DFT results

Compound, System, Functional, Remark, net charge of the adsorbed species by Bader analysis [e], Adsorption-induced work function change [eV], Highest harmonic vibrational frequency of the adsorbate [cm-1]
MoCl5 on the (321) surface of molybdenum precovered with 10.8 NH species per nm², surface cell area 1.11 nm², rev-vdW-DF2, "the layer rearranges into a higher form than its reference, and a lower one may exist", -1.74, 2.12, 316